Compound, Symmetry, Functional, Result
Nb-Rh-Ga compound NbRh₆Ga₅, "Immm, orthorhombic", r2SCAN, bare Drude plasma energy 3.59 eV; smallest principal Drude plasma energy ħω_p 1.75 eV; lowest-energy plasmon 18.75 eV; solar energy absorption of an opaque layer 46 %; fraction of daylight transmitted by a 10-nm-thick film 19 %; width of the hyperbolic frequency range 0.01 eV
Y4Ag3Al, P4/mmm, r2SCAN, bare Drude plasma energy 3.71 eV; smallest principal Drude plasma energy ħω_p 3.16 eV; lowest-energy plasmon 11.65 eV; plasmonic figure of merit −ε′/ε″ at 633 nm 0.27; solar energy absorption of an opaque layer 43 %; fraction of daylight transmitted by a 10-nm-thick film 36 %
Ag₂AuGeSe₄, "I4̄, tetragonal", r²SCAN+rVV10, bare Drude plasma energy 2.56 eV; smallest principal Drude plasma energy ħω_p 2.45 eV; lowest-energy plasmon 14.20 eV; solar energy absorption of an opaque layer 70 %; fraction of daylight transmitted by a 10-nm-thick film 65 %; width of the hyperbolic frequency range 0.00 eV
Y₆In₂CO, "Fm3̄m, cubic", r2SCAN, bare Drude plasma energy 3.05 eV; lowest-energy plasmon 0.65 eV; interband absorption edge 0.82 eV; optical transparency window width ΔE above the plasmon 0.17 eV; solar energy absorption of an opaque layer 52 %; fraction of daylight transmitted by a 10-nm-thick film 25 %
Ba-Sr-Al compound BaSrAl₄, "Imm2, orthorhombic", r2SCAN, bare Drude plasma energy 2.08 eV; smallest principal Drude plasma energy ħω_p 1.60 eV; lowest-energy plasmon 11.48 eV; solar energy absorption of an opaque layer 43 %; fraction of daylight transmitted by a 10-nm-thick film 14 %; width of the hyperbolic frequency range 0.00 eV
Pd9Ga2Te, P4/mmm, r2SCAN, bare Drude plasma energy 2.57 eV; smallest principal Drude plasma energy ħω_p 2.46 eV; plasmonic figure of merit −ε′/ε″ at 633 nm 0.16; solar energy absorption of an opaque layer 37 %; fraction of daylight transmitted by a 10-nm-thick film 15 %; width of the hyperbolic frequency range 0.00 eV
ScZr₂AlN (scandium zirconium aluminum nitride), "P4/mmm, tetragonal", r2SCAN, bare Drude plasma energy 3.72 eV; smallest principal Drude plasma energy ħω_p 3.57 eV; lowest-energy plasmon 13.24 eV; solar energy absorption of an opaque layer 49 %; fraction of daylight transmitted by a 10-nm-thick film 18 %; width of the hyperbolic frequency range 0.00 eV
Rh-Pt-Cu compound RhPtCu, "P3m1, trigonal", r2SCAN, bare Drude plasma energy 6.14 eV; smallest principal Drude plasma energy ħω_p 3.46 eV; plasmonic figure of merit −ε′/ε″ at 633 nm 0.80; solar energy absorption of an opaque layer 24 %; fraction of daylight transmitted by a 10-nm-thick film 18 %; width of the hyperbolic frequency range 0.00 eV
Nb₁₀Ge₆C, "P3̄1m, trigonal", r2SCAN, bare Drude plasma energy 3.32 eV; smallest principal Drude plasma energy ħω_p 3.24 eV; lowest-energy plasmon 20.14 eV; plasmonic figure of merit −ε′/ε″ at 633 nm 0.09; solar energy absorption of an opaque layer 42 %; fraction of daylight transmitted by a 10-nm-thick film 23 %
Co-Ni-Ga compound Co₂NiGa₈, "Cmmm, orthorhombic", r2SCAN, bare Drude plasma energy 4.07 eV; smallest principal Drude plasma energy ħω_p 3.20 eV; lowest-energy plasmon 14.81 eV; solar energy absorption of an opaque layer 41 %; fraction of daylight transmitted by a 10-nm-thick film 29 %; width of the hyperbolic frequency range 0.00 eV
MgPd₈Te₂ (magnesium palladium telluride), "C2/m, monoclinic", r2SCAN, bare Drude plasma energy 3.62 eV; smallest principal Drude plasma energy ħω_p 2.80 eV; plasmonic figure of merit −ε′/ε″ at 633 nm 0.20; solar energy absorption of an opaque layer 38 %; fraction of daylight transmitted by a 10-nm-thick film 23 %; width of the hyperbolic frequency range 0.00 eV
Y-Au-Zn compound Y₄AuZn₃, "P4/mmm, tetragonal", r2SCAN, bare Drude plasma energy 3.74 eV; smallest principal Drude plasma energy ħω_p 3.20 eV; lowest-energy plasmon 12.58 eV; plasmonic figure of merit −ε′/ε″ at 633 nm 0.04; solar energy absorption of an opaque layer 46 %; fraction of daylight transmitted by a 10-nm-thick film 31 %
La-In-Ga compound La₃InGa₂, "P4/mmm, tetragonal", r2SCAN, bare Drude plasma energy 3.28 eV; smallest principal Drude plasma energy ħω_p 2.87 eV; lowest-energy plasmon 12.15 eV; plasmonic figure of merit −ε′/ε″ at 633 nm 0.12; solar energy absorption of an opaque layer 37 %; fraction of daylight transmitted by a 10-nm-thick film 19 %
SrRh2Cu, R3m, r2SCAN, bare Drude plasma energy 3.73 eV; smallest principal Drude plasma energy ħω_p 1.91 eV; lowest-energy plasmon 7.24 eV; solar energy absorption of an opaque layer 47 %; fraction of daylight transmitted by a 10-nm-thick film 24 %; width of the hyperbolic frequency range 0.00 eV
antiperovskite Ce₃AlC, -, r2SCAN, bare Drude plasma energy 2.20 eV; lowest-energy plasmon 8.25 eV; plasmonic figure of merit −ε′/ε″ at 633 nm 0.07; solar energy absorption of an opaque layer 46 %; fraction of daylight transmitted by a 10-nm-thick film 30 %; average interband ε₂ between 800 and 2500 nm 36
Ni₈GaB₂ (nickel gallium boride), "C2/m, monoclinic", r2SCAN, bare Drude plasma energy 3.54 eV; smallest principal Drude plasma energy ħω_p 3.22 eV; lowest-energy plasmon 14.65 eV; plasmonic figure of merit −ε′/ε″ at 633 nm 0.42; solar energy absorption of an opaque layer 36 %; fraction of daylight transmitted by a 10-nm-thick film 27 %